With WC, we obtain for As2Ni2Sr (P4/nmm, #129) a density of states within about 0.2 eV of the Fermi energy of 0.655 states/eV per atom.
With DFT-PBE, we obtain for HfMoN2 (P-6m2) a density of states within about 0.2 eV of the Fermi energy of 0.446 states/eV per atom and a Fermi velocity averaged over the Fermi surface of 4.749 10⁵ m/s.
With DFT-PBE, we obtain for an isolated sheet of SSe3SnTa a density of states within about 0.2 eV of the Fermi energy of 0.396 states/eV per atom.
Calculations on Sn3Se4Te2 (P-3m1) with DFT (LDA) yield a density of states within about 0.2 eV of the Fermi energy of 0.295 states/eV per atom.
Calculations on D0a NbNi3 (+1.2% (010) biaxial strain) with DFT-PBEsol yield a density of states within about 0.2 eV of the Fermi energy of 0.650 states/eV per atom, a strain energy per atom of 4.088 meV atom⁻¹ and an average in-plane stress (tensile positive) of 4.894 GPa.
Calculations on HfSe3SnTe (P3m1, #156) with PBE+D3(BJ) yield a density of states within about 0.2 eV of the Fermi energy of 0.129 states/eV per atom.
With LDA (VWN), we obtain for VPtS2Se2 (P2/m) a density of states within about 0.2 eV of the Fermi energy of 0.488 states/eV per atom, a spin polarization around the Fermi energy of 65.55 % and a largest on-site spin moment of 1.106 Bohr magnetons.
With DFT (r2SCAN), we obtain for GePb3 (P2/m, #10) a density of states within about 0.2 eV of the Fermi energy of 0.494 states/eV per atom.